Q: What does PBE0-D3(BJ) give for gaseous [In(NHMe)3]2?
A: The dipole moment is 0.64 D, the HOMO energy is -5.83 eV, the theoretical HOMO-LUMO gap is 5.15 eV, the zero-point energy is 849.8 kJ/mol, the standard entropy at 298 K is 707 J/(mol K) and the harmonic wavenumber of the strongest infrared band is 2952 cm-1.

Q: What does DFT-HSE06 give for nitrogen on the oxygen site in monoclinic hafnium oxide (on the O site with 4 Hf neighbours at a mean 2.20 Å, net spin 1 μB at charge 0 and 0 μB at charge -1, in a metastable form at charge 0) (remark: one charge is never the lowest (negative U); such barriers missed their lab check, and real ones can be far lower)?
A: The classical capture barrier from the configuration-coordinate curves (electron capture at charge 0) is 1.69 eV and the Marcus capture barrier (electron capture at charge 0) is 1.96 eV.

Q: What does HSE06 (relaxed in HSE06) give for an interstitial N$_{2}$ molecule in amorphous In-Ga-Zn oxide (In:Ga:Zn = 1:1:2) (at a site beside a void where it rests at charge 0 as an N2 molecule, with N bonded to no metal, and N bonded to Zn at 2.49 Å, Fermi level at the conduction band minimum, against N2 gas) (remark: a learned potential made the glass; not checked against measurements; without dispersion; one site in one model)?
A: The formation energy (charge 0) is 2.10 eV.

Q: What does HSE06 on r²SCAN geometries give for an O vacancy (charge +1; the missing O was bonded to 3 In and 2 Zn; nearest metals Zn at 1.8 Å, In at 2.2 Å, In at 2.4 Å, Zn at 2.5 Å and In at 2.7 Å) in amorphous In-Zn-O with In:Zn = 1:2 (remark: not checked against measurements; a learned potential made the glass; it may ionize in a larger cell; this form is never the stable one in HSE06)?
A: The standard deviation of the whole ESR pattern from In, Ga and H hyperfine splittings is 119.6 mT, the standard deviation of the whole ESR pattern from In, Ga and H hyperfine splittings (without the nucleus that adds most) is 14.1 mT and the participation ratio of the spin (as a share of a cell of about 160 atoms) is 0.076.

Task: estimate the r²SCAN+rVV10 result for acetylacetone (enol) adsorbed on amorphous Ta2O5 with 4.7 OH per nm² (1.27 nm² cell) (remark: one patch of a glass that a learned potential made; the slab has a lower form).
Answer: shortest distance from the molecule's O to the surface's H 1.72 Å and net Bader charge of the adsorbed molecule 0.07 e

Q: What does unimolecular rate theory on ωB97M(2)//PBE0-D3(BJ) give for gaseous TaI5 (10 Pa in 100 Pa of N2) (remark: the same calculation in ωB97M-V missed its lab check on main-group rates)?
A: The log10 of an upper bound on the total one-step unimolecular decomposition rate in s⁻¹ (100 °C) is -9.1, the log10 of an upper bound on the total one-step unimolecular decomposition rate in s⁻¹ (200 °C) is -3.8, the log10 of an upper bound on the total one-step unimolecular decomposition rate in s⁻¹ (300 °C) is -0.7, the log10 of an upper bound on the total one-step unimolecular decomposition rate in s⁻¹ (400 °C) is 1.2 and the temperature at which an upper bound on the total one-step unimolecular decomposition rate reaches 0.01 s⁻¹ is 255 °C.

Q: What does r²SCAN + T-matrix and Boltzmann transport give for carbon on the arsenic site in zinc-blende indium arsenide (charge -1, no free-carrier scattering, 1e20 defects/cm³) (remark: this method missed its lab check on dopants that give free carriers; the defect's scattering is probably a little low; the host's gap nearly or wholly closes in this functional)?
A: The lattice thermal conductivity at 300 K (with only the defect's force-constant change) is 18.8 W/(m K).

Q: What does DFT-r2SCAN give for an O atom (bonded to 1 In and 2 Zn; 3.68 Å from the defect) at interstitial H (charge -1; as a hydroxyl; nearest metals Zn at 2.2 Å, Ga at 2.2 Å, Ga at 2.6 Å, Zn at 2.8 Å and In at 3.1 Å) in non-crystalline InGaZnO$_{4}$ (remark: such values missed their lab check; a learned potential made the glass; metals trap two of the electrons, and in HSE06 such forms are almost never as stable as charge +1; includes a lasting rearrangement of the glass)?
A: The quadrupole coupling C_Q of ¹⁷O is 6.03 MHz and the field-gradient asymmetry η is 0.57.

Q: What does transition-state theory on rev-vdW-DF2//r²SCAN+rVV10 (no better than guessing on published processes) give for the initial uptake of trichloro(cyclopentadienyl)hafnium after the inhibitor acetylacetone (enol) (100 Pa; a layer with a one-molecule gap in each cell wherever it stays) on bare W(110) versus amorphous Si3N4 with 4.3 NH2 and 4.3 NH per nm² (precursor at 10 Pa) (remark: this method missed its lab check on sticking probabilities; first steps on ideal surfaces, not a film's selectivity; one patch of a glass that a learned potential made; the limits are for a further step that takes 1 s or no time; the slab has a lower form; this approach missed its lab check on selectivity; uptake on W(110) may be too high)?
A: The lower limit of log10 of the uptake rate on W(110) over that on Si3N4 (350 °C) is 0.5 and the upper limit of log10 of the uptake rate on W(110) over that on Si3N4 (350 °C) is 3.7.

Task: estimate the rev-vdW-DF2 with HSE06 band edges result for F on O's site in HfZrO4 (space group P-1) (an ordered alloy, on the 2i site with 1 Hf + 2 Zr + 1 O neighbours at a mean 2.20 Å, with the pure elements as reservoirs) (remark: not checked against measurements).
Answer: formation energy with Fermi level in mid gap -0.79 eV and most stable charge with Fermi level in mid gap 1 e

Task: estimate the ωB97X-D3(BJ) result for the transition state of the gas-phase silylation IrCp(CO)2 + SiH4 → Ir(SiH3)(CO)2 + CpH (singlet path, step 1 of 2).
Answer: magnitude of the imaginary frequency 118 cm-1, Ir-H distance (additional bond between the two reactants) 1.88 Å, Ir-H Mayer bond order (additional bond between the two reactants) 0.18 and total Hirshfeld charge on the first reactant's atoms 0.01 e

Q: What does scalar-relativistic r²SCAN give for a pair of neutral Cr and Hg atoms in vacuum (lowest electronic state found, spin-unrestricted)?
A: The expectation value of S² (2.2 Å apart) is 12.01, the expectation value of S² (2.4 Å apart) is 12.01 and the expectation value of S² (2.6 Å apart) is 12.01.

Task: estimate the rev-vdW-DF2 result for RhF adsorbed on Rh(111) precovered with 6.0 N per nm² (1.01 nm² cell) (remark: this method missed its lab check on clean surfaces; the layer has a lower arrangement that the search missed).
Answer: formation energy (against Rh(s), HF(g) and H2(g)) 1.04 eV and change in adsorption energy from the clean surface (positive if weaker) 0.01 eV

Q: What does PBEsol on r²SCAN+rVV10 geometries give for an unsupported (10$\bar{1}$0) nanosheet of 5 cation layers taken from the wurtzite polymorph of GaN (P6_3mc) (bare) (remark: not checked against measurements)?
A: The surface energy (mean of both faces) is 1.77 J/m2, the energy relative to the bulk wurtzite (P63mc) phase is 365.2 meV per cation and the magnitude of the difference between its faces' vacuum levels is 0.00 eV.

Task: estimate the scalar-relativistic r²SCAN result for a pair of neutral Si and W atoms in vacuum (lowest electronic state found, relative to the separate atoms) (remark: not checked against measurements; lacks spin-orbit coupling, which matters here).
Answer: interaction energy (0.9 Å apart) 185.4 eV, interaction energy (1 Å apart) 117.6 eV, interaction energy (1.1 Å apart) 74.34 eV, interaction energy (1.2 Å apart) 47.50 eV, interaction energy (1.3 Å apart) 29.86 eV and interaction energy (1.4 Å apart) 18.29 eV

Q: What does binary-encounter-Bethe (BEB) theory on Hartree-Fock orbitals with an ωB97M-V threshold give for gaseous SiH2(OMe2) (name: (dimethyl ether)dihydridosilicon) (remark: not checked against measurements)?
A: The peak total electron-impact ionization cross section is 11.7 Å² and the electron energy at the peak of the ionization cross section is 67 eV.

Task: estimate the RPBE ΔSCF on r²SCAN+rVV10 geometries result for a surface Ru atom (bonded to 6 Al and 4 Ru, and to Cl of the adsorbate; 0.1 Å above the adsorbate-free surface's top heavy atom) beside intact adsorbed SiH3Cl on clean RuAl(110) surface (coverage 1.00 per nm²) (remark: its lab check passed, but had no case like this; its calibration, in a metal, may not carry over; at best metastable, as a reacted form is lower).
Answer: core-level Ru 3d5/2 binding energy (from the Fermi level, calibrated to one measured line) 278.75 eV

Q: What does rev-vdW-DF2 give for Co(CO)$_{2}$(NO) on Co/Si-terminated CoSi$_{2}$(110)?
A: The shortest bond from adsorbate Co to surface Si is 2.22 Å, the shortest bond from adsorbate Co to surface Co is 2.52 Å, the shortest bond from adsorbate C to surface Co is 1.83 Å, the Co-C bond length within the adsorbate is 2.04 Å, the C-O bond length within the adsorbate is 1.17 Å and the Co-N bond length within the adsorbate is 1.65 Å.

Q: What does rev-vdW-DF2 give for hexafluorobutadiene adsorbed on bare Ir(111) (coverage 0.98 per nm², intact) (remark: the same calculation in r2SCAN+rVV10 missed its lab check)?
A: The adsorption energy (negative if bound) is -2.97 eV.

Task: estimate the DD-PBE0 on HSE06 geometries result for N on O's site in MgO (space group Fm-3m) (charge +2, spin 1/2, about C2v symmetry, nucleus: O with 6 Mg at 2.10 to 2.16 Å, 2.72 Å from the atom with the most spin, mean of 4 alike) (remark: this charge is never the stable one).
Answer: isotropic ¹⁷O hyperfine coupling a -3.25 MHz, axial ¹⁷O hyperfine coupling b (A∥ = a + 2b) -3.93 MHz and net spin on the atom (in its Voronoi cell) 0.020 electrons

Task: estimate the transition-state theory on RPBE//r²SCAN+rVV10 result for the reaction C2H2(g) → C2H2* (addition to dangling bonds; one C atom bonds to the bare site) at a bare Si atom on 4H-SiC(0001) with H on all other sites (a neighbouring Si bears H, 0.98 nm² cell) (remark: r2SCAN+rVV10 missed its lab check on barriers).
Answer: log10 of the rate of crossing the barrier in s⁻¹ (from the gas at 1 Torr, per free site, 1100 °C) 3.0, log10 of the rate of crossing the barrier in s⁻¹ (from the gas at 1 Torr, per free site, 1350 °C) 3.2 and log10 of the rate of crossing the barrier in s⁻¹ (from the gas at 1 Torr, per free site, 1600 °C) 3.4

Task: estimate the rev-vdW-DF2 with HSE06 band edges result for an interstitial aluminum atom in α-tin monoxide (with the pure elements as reservoirs) (remark: an unsure finite-size correction; a lower state may be missing; not checked against measurements).
Answer: formation energy with Fermi level in mid gap 0.58 eV and most stable charge with Fermi level in mid gap 1 e

Q: What does DFT-r2SCAN give for Al-doped tetragonal (P42/nmc) Hf$_{0.5}$Zr$_{0.5}$O$_{2}$ with Al on 6.25% of cation sites and compensating vacancies on 1.56% of O sites (clamped to the polar phase's (111) plane at 0% biaxial strain, in its own lowest orientation, one quasi-random Hf15Zr15Al2O63 cell) (remark: the same calculation in r2SCAN+rVV10 missed its lab check; the tetragonal cell is distorted, and is tetragonal only on average; functionals disagree widely)?
A: The mean static permittivity (at fixed strain) is 33.3, the static permittivity normal to the film (at fixed strain, with its fourfold axis at about 55° to the film's normal) is 30.8, the lowest principal static permittivity (at fixed strain) is 19.0, the middle principal static permittivity (at fixed strain) is 35.0 and the highest principal static permittivity (at fixed strain) is 45.9.

Q: What does DD-r²SCAN give for Ca on Ga's site in β-Ga2O3 (space group C2/m) (in its lowest form at each charge) (remark: the supercell may bias an open shell's anisotropy; not checked against measurements)?
A: The slope of the formation energy with tensile biaxial strain in the (001) plane (charge 0) is -247 meV/% and the slope of the formation energy with tensile strain under uniaxial stress along [100] (charge 0) is -55 meV/%.

Q: What does HSE06 on r²SCAN geometries give for an O atom (bonded to 1 In and 2 Ga; 3.72 Å from the defect) at an O vacancy (charge +2; the missing O was bonded to 2 In and 1 Ga; nearest metals In at 2.1 Å, Ga at 2.5 Å, In at 2.6 Å, In at 3.2 Å and In at 3.3 Å) in amorphous In-Ga oxide (In:Ga = 1:1) (remark: such values missed their lab check; a learned potential made the glass; includes a lasting rearrangement of the glass)?
A: The quadrupole coupling C_Q of ¹⁷O is 5.61 MHz.

Task: estimate the r²SCAN+rVV10//ωB97M-V result for the gas-phase reaction CH2ICHO → CH2CO + HI (remark: the same calculation in ωB97M-V missed its lab check on main-group barriers).
Answer: activation enthalpy at 298 K (one step) 166.9 kJ/mol

Task: estimate the optB88-vdW//rev-vdW-DF2 result for decomposition of adsorbed Zn(C$_{2}$H$_{5}$)$_{2}$F to adsorbed Zn(C$_{2}$H$_{5}$)F and adsorbed C$_{2}$H$_{5}$ on the Mo(110) surface (remark: the same calculation in rev-vdW-DF2 missed its lab check; a bond is so stretched that an adsorbate may be little more than its pieces; only an estimate, as no saddle converged).
Answer: activation barrier from the adsorbed reactant 0.13 eV

Q: What does PBEsol ΔSCF on r²SCAN+rVV10 geometries give for a Hf atom (bonded to 4 Cl, and to O of the surface) of intact adsorbed HfCl4 on β-Si$_{3}$N$_{4}$ (0001) facet functionalized with OH at 6.0/nm² and NH at 6.0/nm² (coverage 0.67 per nm²) (remark: its lab check passed, but had no case like this; the surface is metastable, as it has a lower form; its calibration, in a metal, may not carry over; a bond of the surface opens; less sure for a transition metal in a compound)?
A: The core-level Hf 4f7/2 binding energy (from the vacuum level of the adsorbate-free surface, calibrated to one measured line) is 22.48 eV.

Q: What does rev-vdW-DF2 give for Hf(NH$_{2}$) on Hf/N-terminated HfN(100) (remark: this method missed its lab check)?
A: The formation energy (against Hf(s), NH3(g) and H2(g)) is 0.14 eV.

Q: What does r²SCAN+rVV10 give for polar orthorhombic (Pca21) Hf$_{0.5}$Zr$_{0.5}$O$_{2}$ with Gd on 12.5% of the cation sites and compensating vacancies on 3.12% of the O sites (stress-free, one quasi-random Hf14Zr14Gd4O62 cell) (remark: not checked against measurements)?
A: The lattice constant a is 5.267 Å, the lattice constant b is 5.087 Å and the lattice constant c is 5.137 Å.

Q: What does r²SCAN + T-matrix and Boltzmann transport give for substitutional cadmium in diamond-cubic germanium (space group Fd$\bar{3}$m, cubic) (charge -2, no free-carrier scattering, 1e20 defects/cm³, 300 K, relaxation-time approximation) (remark: this method missed its lab check on dopants that give free carriers)?
A: The phonon frequency (below which 50% of the heat is carried) is 1.1 THz and the phonon mean free path (below which 50% of the heat is carried) is 610 nm.

Task: estimate the B3LYP-D4/C-PCM result for the second transition state of In-P bond breaking during aqueous etching of InP with HF (modeled by the InCl$_{2}$(H$_{2}$O)-PH$_{2}$ cluster) (3 further explicit waters, etchant at 1 mol/L, a path on which the metal first binds the new group; at this point: H transfer).
Answer: In-P distance (bond to the leaving group) 2.521 Å and magnitude of the imaginary frequency 894 cm-1